Formula  Space group  System  experiment  Theory  Remark  Net magnetic moment [μB per atom]
orthorhombic Co5Ge6HfNi  Cmm2  at 10 gigapascals  -  PBEsol  -  0.02
tetragonal B2FeNi  I-4m2  -  -  PBE  -  0.27
cubic Mn3Pt  Pm-3m  -  -  PBEsol  -  0.47
hexagonal MoSe8V2W  P-6m2  -  -  rev-vdW-DF2  -  0.14
BaNi2P2O8  R-3  +0.5% biaxial strain in the (10-10) plane  -  PBEsol  -  0.00
rhombohedral KS2Ti  R-3m  +3% (11-20) biaxial strain, out-of-plane dimension fixed  -  PBEsol  -  0.25
tetragonal Co2Fe2N  P4/mmm  -3.6% (001) biaxial strain  -  LAK  -  1.79
tetragonal BiCeCl2Se2  P4mm  -  -  PBE+D3(BJ)  -  0.15
MnNiP2S6  -  isolated sheet  -  PBE  -  0.70
2H-AgNiO2  P63/mmc  -  -  RPBE  -  0.25
Co  Fm-3m  -1.5% uniaxial strain along [110]  unstrained Co (close-packed cubic, Fm-3m): saturation moment per atom 1.7 μB  optB88-vdW  -  1.59
rhombohedral MoSe6TaV2  R3  -  -  PBE  doubtful  0.28